Compound  System  Functional  Remark  Result
α-quartz silicon(IV) oxide  complex of an interstitial sodium atom and sulfur at the oxygen position, charge 0, spin 1/2, about C1 symmetry, nucleus: Na with 5 O at 2.17 to 2.59 Å and 1 S at 2.69 Å, part of the defect, 2.85 Å from the atom with the most spin  HSE06  -  ²³Na NQCC -5.14 MHz; quadrupole asymmetry parameter 0.64; net unpaired spin inside the atomic Voronoi polyhedron 0.002 electrons; net s-electron spin within the atom's projector augmented-wave sphere 0.001 electrons
beta-gallium sesquioxide  antimony at the gallium position, Ga site, CN = 6 (O), d_avg = 2.00 Å, M = 0 μB (q = +2), 1 μB (q = +1)  HISS  one charge is never the lowest (negative U); the host also self-traps holes; such values missed their lab check  free-to-bound emission linewidth at 0 K (hole capture in charge state +1) 0.71 eV
a shorted capacitor of polar (Pca21) Hf0.5Zr0.5O2 (001) between Mo(110) electrodes  8 cation planes thick, ordered alloy, bcc Mo strained to fit the film, abrupt single-domain model, polarization counted from cubic fluorite, with Nb in place of the metal of the electrode's first plane at its top interface, polarized away from the top interface, at the interface that the polarization points toward  r²SCAN+rVV10  not checked against measurements  density of atomic contacts across the interface between film-side Hf and electrode-side Mo 13.9 per nm²; shortest contact distance between film Hf and electrode Mo atoms 2.79 Å; average Hf(film)–Mo(electrode) contact distance 3.24 Å
a Si vacancy near the interface of SiO2 on 4H-SiC(11-20)  5.3 Å into the 4H-SiC from interface 1, at a site bonded to 4 C  HSE06  one site in one model; the defect moves or rebonds away from this site  net spin magnetic moment in charge state +1 1 μ_B; R_min(C-C) across the vacancy (charge +1) 1.56 Å; max. Hirshfeld spin per atom (C, q = +1) 0.47 μ_B